Computed values

r²SCAN-L run on ordered In0.5Al0.5N (Pmc2_1, No. 26), -1.6% equibiaxial strain in (010) finished: E(ε) − E(0) = 6.989 meV per atom, ⟨σ∥⟩ (tension positive) = -5.100 GPa
GGA-PBEsol run on ordered Sc0.5Ga0.25Al0.25N (P4/mmm, No. 123), +2.4% equibiaxial strain in (001) finished: E(ε) − E(0) = 13.98 meV per atom, ⟨σ∥⟩ (tension positive) = 8.928 GPa
r2SCAN meta-GGA run on dipotassium ditelluride (Pbam, No. 55), -1.6% equibiaxial strain in (001) finished: E(ε) − E(0) = 2.024 meV per atom, ⟨σ∥⟩ (tension positive) = -0.576 GPa
GGA-PBEsol run on rhombohedral perovskite potassium metaniobate, +2% biaxial strain in (11-20), no Poisson relaxation finished: E(ε) − E(0) = 8.821 meV per atom, ⟨σ∥⟩ (tension positive) = 5.083 GPa
PET-MAD-S 1.6 (machine-learned potential) run on InGa2P3 (Cmc2_1, No. 36), -1.2% equibiaxial strain in (100) finished: E(ε) − E(0) = 3.141 meV per atom, ⟨σ∥⟩ (tension positive) = -1.937 GPa
r2SCAN meta-GGA run on chalcopyrite CuBSe2 (I-42d, No. 122), +1.5% biaxial strain in (001), no Poisson relaxation finished: E(ε) − E(0) = 4.997 meV per atom, ⟨σ∥⟩ (tension positive) = 3.051 GPa
PET-MAD-S 1.6 (machine-learned potential) run on ordered AlP0.5As0.5 (P-4m2, No. 115), uniaxially strained by +2.4% along [001], zero transverse strain finished: E(ε) − E(0) = 4.434 meV per atom, σ_uniaxial (tensile > 0) = 2.668 GPa
CHGNet 0.3.0+D3(BJ) (machine-learned potential) run on ordered AgBr0.2I0.8 (I4/mmm, No. 139), -1% equibiaxial strain in (110) finished: E(ε) − E(0) = 0.701 meV per atom, ⟨σ∥⟩ (tension positive) = -0.444 GPa
r2SCAN meta-GGA run on ordered Cd0.5Hg0.5S0.5Te0.5 (R3m, No. 160), -3.6% equibiaxial strain in (10-10) finished: E(ε) − E(0) = 15.92 meV per atom, ⟨σ∥⟩ (tension positive) = -2.358 GPa
r2SCAN meta-GGA run on elemental silicon-III, +1.5% [001] uniaxial strain finished: E(ε) − E(0) = 2.371 meV per atom, σ_uniaxial (tensile > 0) = 2.767 GPa
PET-OMAD-S (machine-learned potential) run on SrZrPd2 (P4/mmm), -1.5% biaxial strain in the (001) plane, other dimensions held finished: E(ε) − E(0) = 5.641 meV per atom, ⟨σ∥⟩ (tension positive) = -2.892 GPa
GGA-PBEsol run on ordered AlSb0.6As0.4 (Cm, No. 8), +0.75% equibiaxial strain in (001) finished: E(ε) − E(0) = 0.957 meV per atom, ⟨σ∥⟩ (tension positive) = 0.767 GPa